Calculated properties

scalar-relativistic r²SCAN gives an isolated pair of neutral F and W atoms (lowest electronic state found, relative to the separate atoms) (remark: not checked against measurements; lacks spin-orbit coupling, which matters here) an interaction energy (0.8 Å apart) of 164.1 eV, an interaction energy (0.9 Å apart) of 95.46 eV, an interaction energy (1 Å apart) of 55.40 eV, an interaction energy (1.1 Å apart) of 31.25 eV, an interaction energy (1.2 Å apart) of 16.37 eV and an interaction energy (1.3 Å apart) of 7.261 eV.

transition-state theory on rev-vdW-DF2//r²SCAN+rVV10 gives (dimethylamino)trimethylsilane adsorbed on bare Pt(111) surface (simulation cell cross-section 1.07 nm²) (remark: this method missed its lab check on desorption; its electronic state is in doubt) a Arrhenius activation energy of molecular desorption (250 °C) of 1.14 eV, a log10 of the rate constant of molecular desorption in s⁻¹ (150 °C) of 5.1, a log10 of the rate constant of molecular desorption in s⁻¹ (250 °C) of 7.7, a log10 of the rate constant of molecular desorption in s⁻¹ (350 °C) of 9.4 and a log10 of the rate constant of molecular desorption in s⁻¹ (450 °C) of 10.7.

DD-r²SCAN predicts that lanthanum substituting for hafnium in ordered Hf0.5Zr0.5O2 in Pc (ordered alloy, lowest-energy configuration for each charge state) (remark: not checked against measurements) has a lowest principal value of the elastic dipole (positive if it expands the crystal) (charge -1, Fermi level at the valence band top) of 16.6 eV, a middle principal value of the elastic dipole (positive if it expands the crystal) (charge -1, Fermi level at the valence band top) of 20.2 eV and a highest principal value of the elastic dipole (positive if it expands the crystal) (charge -1, Fermi level at the valence band top) of 26.3 eV.

r²SCAN+rVV10 on rescaled rev-vdW-DF2 geometries gives Ti in place of one Ir atom 4.4 Å below the Ir(111) surface (remark: the same calculation in rev-vdW-DF2 missed its lab check on pure metals) a substitution energy (Ti taken from solid Ti, Ir returned to solid Ir) of -2.91 eV.

scalar-relativistic r²SCAN gives a two-atom system of uncharged Mg and Sc in free space (lowest-lying state found, unrestricted orbitals) an expectation value of S² (1.6 Å apart) of 3.80, an expectation value of S² (1.8 Å apart) of 1.84, an expectation value of S² (2 Å apart) of 1.85, an expectation value of S² (2.2 Å apart) of 3.76, an expectation value of S² (2.4 Å apart) of 3.76 and an expectation value of S² (2.6 Å apart) of 3.76.

r²SCAN+rVV10 gives the etch step *Hf + *OH + HCl(g) + H2O(g) → *Hf-Cl + H2O(g) + H2O(g) (HCl turning OH into H2O, with H2O as the proton's relay) on amorphous HfO2 surface with 6.7 OH nm⁻² (1.19 nm^2 surface supercell) (remark: one patch of a glass that a learned potential made) a length of the new Hf-Cl bond in the product of 2.50 Å.

HSE06 on r²SCAN geometries gives a Zn atom (bonded to 3 O; 3.46 Å from the defect) at an O vacancy (charge +2; the missing O was bonded to 2 Ga and 1 Zn; nearest metals Ga at 2.3 Å, Zn at 2.4 Å, Ga at 2.4 Å, Ga at 3.1 Å and In at 3.5 Å) in amorphous InGaZnO4 (remark: such values missed their lab check; a learned potential made the glass) a quadrupole coupling C_Q of ⁶⁷Zn of 51.4 MHz.

HSE06 gives interstitial hydrogen paired with carbon substituting for nitrogen in h-boron nitride in P6_3/mmc (at the measured lattice, charge 0, C3v symmetry, local vibrational mode: the only one, mainly a stretch of C-H) a harmonic wavenumber of 2989 cm-1.